Calculated properties

* Hf₂MoSiC₄ (P3m1), +1.5% uniaxial strain along [1-100]: PBEsol+DMFT largest lasting moment of a d shell in the paramagnet 0.209 μB, largest instantaneous moment of a d shell 1.733 μB, mass enhancement of the quasiparticles 1.145
* Sr2Ga2Al2TeS7 (Cm): r2SCAN mean distance from Te to its 2 nearest neighbours 2.589 Å, mean distance from S to its 2 nearest neighbours 2.284 Å
* LiAu (P4/nmm), 2 + 2 superlattice: r2SCAN density of states within about 0.4 eV of the Fermi level 0.172 states/eV per atom
* CaHg₂Cd₂S₅ (Imm2): r2SCAN lowest optical phonon at the zone centre (negative if imaginary) 21.01 cm⁻¹
* ZnGdPtGe₂ (I4̄m2): r2SCAN (remark: without LO-TO splitting) highest zone-center phonon 270 cm⁻¹
* Zr₂MoAu (P4/mmm): HISS (remark: doubtful: differences from other cells or methods may come from unequal k-meshes, smearings or other settings) lowest optical phonon at the zone centre (negative if imaginary) 84.95 cm⁻¹
* Al2Cl2IBr3 (P1): r2SCAN+D4 (remark: doubtful: it includes the strain energy of another functional's geometry) energy of mixing from AlClBr2 and AlClI2 in the P1 structure 5.821 meV/atom
* W₂IrNi (Pmm2), -1.5% uniaxial strain along [100]: BEEF-vdW density of states within about 0.2 eV of the Fermi level 0.682 states/eV per atom, mean Fermi velocity 4.135 10⁵ m/s, energy relative to the unstrained cell 4.807 meV/atom, uniaxial stress, positive in tension -6.979 GPa